Simulation summary

Crystal; Symmetry; Case; Theory; Remark; Result
Ta₄₈ReSi₁₅; P1; -; r²SCAN; -; volume 16.9 Å³ per atom
In₃AsSe₂; P3m1; -; r²SCAN+rVV10; -; magnetic moment 0.00 μB per atom
Hf3NbCo8; R3m; -; r²SCAN; -; formation energy -0.20 eV per atom
Sc₄Ta₂C₅; P2/m; -; r²SCAN; -; "density 6.94 g/cm³; energy above competing phases 33 meV/atom; cohesive energy 7.13 eV/atom; states at Fermi level 0.27 per eV per atom"
Rb₂K₅Li₅Ba₅Zn₆GeF₃₆; Cm; -; r²SCAN; -; "density 4.56 g/cm³; energy above competing phases 32 meV/atom; cohesive energy 4.33 eV/atom"
W6GeSi; P4mm; (001) surface; r²SCAN; on the Si side of (001), next to Si; energy of H2O's fragments side by side in r2SCAN -1.80 eV
Lu₃Ru₂In(010); Cmcm; -; RPBE; on (010), next to Lu and Ru; barrier to splitting gaseous N2 in RPBE 0.74 eV
Mg₃Be₁₂Sc₂N₁₂; P3̄1m; -; r²SCAN; -; formation energy -1.29 eV per atom